Crystal  Case  Theory  Remark  Polar cation–anion off-centring along the film normal in cation layer 8 [Å]
parallel-plate capacitor of wurtzite-type AlN(0001) with both W(110) plates grounded  8 cation planes thick, bcc W strained to fit the film, abrupt single-domain model, polarized from bottom to top, with one N vacancy in the layer of cation plane 5 from the bottom, one per 42 Å², neutral cell, planes counted from the interface that the polarization points away from  r2SCAN+rVV10  not checked against measurements  0.69